First-principles data

optB88-vdW predicts that ordered Zr$_{0.5}$Ti$_{0.5}$S$_{2}$ (space group P-3m1, trigonal) (+3.6% [0001]/[1-100] shear strain) (remark: without LO-TO splitting) has a highest Γ-point phonon frequency of 359 1/cm.
Tersoff (force field) predicts that ordered Ge$_{0.75}$Si$_{0.25}$ (space group P-3m1, trigonal) (+1.6% [0001] uniaxial strain, lateral dimensions fixed) (remark: without LO-TO splitting) has a highest Γ-point phonon frequency of 422 1/cm.
PET-OMat-S (machine-learned potential) predicts that In$_{2}$AlN$_{2}$Sb (space group Imm2, orthorhombic) (remark: without LO-TO splitting) has a highest Γ-point phonon frequency of 632 1/cm.
DFT (LDA) gives In$_{2}$AsBi (space group P-4m2, tetragonal) (remark: without LO-TO splitting) a highest Γ-point phonon frequency of 154 1/cm.
MACE-MPA-0 (machine-learned potential) predicts that Ga$_{4}$P$_{3}$N (space group Amm2, orthorhombic) (remark: without LO-TO splitting) has a highest Γ-point phonon frequency of 415 1/cm.
DFT (PBE) predicts that HfWO$_{4}$ (space group P4/mmm, tetragonal) (remark: without LO-TO splitting) has a highest Γ-point phonon frequency of 631 1/cm.
DFT (r2SCAN) gives Cd$_{2}$ZnTe$_{3}$ (space group I-4m2, tetragonal) (remark: without LO-TO splitting) a highest Γ-point phonon frequency of 173 1/cm.
DFT (PBEsol) predicts that Ti2CO2 (space group I-4m2) (at 3 GPa) (remark: without LO-TO splitting) has a highest Γ-point phonon frequency of 725 1/cm.